{"compound": "lanthanum yttriate", "space_group": "R3̄", "method": "HSE06 hybrid DFT", "formation energy [eV/atom]": -3.6}
{"compound": "platinum germanide (Pt₂Ge)", "space_group": "P6₃/mmc", "method": "r2SCAN meta-GGA", "formation energy [eV/atom]": -0.2}
{"compound": "Sr2RhGa", "space_group": "R3m", "method": "r2SCAN+SOC", "formation energy [eV/atom]": -0.5}
{"compound": "Cu₂Pt₃ intermetallic", "space_group": "P3̄m1", "method": "DFT (PBEsol)", "formation energy [eV/atom]": 0.2}
{"compound": "AuGaTeSe", "space_group": "I212121", "method": "DFT (PBEsol)", "formation energy [eV/atom]": -0.2}
{"compound": "SrPdAu4", "space_group": "F-43m", "method": "MS0", "formation energy [eV/atom]": -0.4}
{"compound": "RuAuF6", "space_group": "R-3", "method": "vdW-DF-C09", "remark": "not the ground state; doubtful: it includes the strain energy of another functional's geometry", "formation energy [eV/atom]": -1.5}
{"compound": "NbNi2Ag", "space_group": "P4/mmm", "method": "r2SCAN meta-GGA", "formation energy [eV/atom]": 0.1}
{"compound": "potassium tin arsenide (KSnAs)", "space_group": "P3m1", "method": "RPA@r2SCAN", "formation energy [eV/atom]": -0.5}
{"compound": "Ca₂MgIn₃Zn₆ intermetallic", "space_group": "I4mm", "method": "PET-OMAD-S (machine-learned potential)", "formation energy [eV/atom]": -0.1}
{"compound": "Cu₃Al intermetallic", "space_group": "I4/mmm", "method": "r2SCAN-L", "formation energy [eV/atom]": -0.2, "experiment": "Cu3Al (phase not stated): formation enthalpy = -16.8 kcal/mol, or -0.182 eV/atom (298 K)"}
{"compound": "niobium(II) sulfide", "space_group": "P6̄m2", "method": "DFT (PBEsol)", "formation energy [eV/atom]": -1.1}
{"compound": "In₂BP₃", "space_group": "I4̄m2", "method": "r2SCAN meta-GGA", "formation energy [eV/atom]": 0.0}
{"compound": "SrO4", "space_group": "C2/c", "method": "vdW-DF2", "formation energy [eV/atom]": -1.5}
{"compound": "SrMg₂SbBi", "space_group": "P3m1", "method": "DFT (PBEsol)", "formation energy [eV/atom]": -0.7}
{"compound": "Cs₄Na₂PAs", "space_group": "P6̄m2", "method": "DFT-LDA", "formation energy [eV/atom]": -0.4}